At the LAK level, the point defect P_S (site 1 of 2) in Pb4S3Se (P4/mmm, #123) (1 out of 12) shows a calculated maximum gap around the Fermi energy of 0.580 eV and a calculated energy gap between occupied and unoccupied states of 0.000 eV.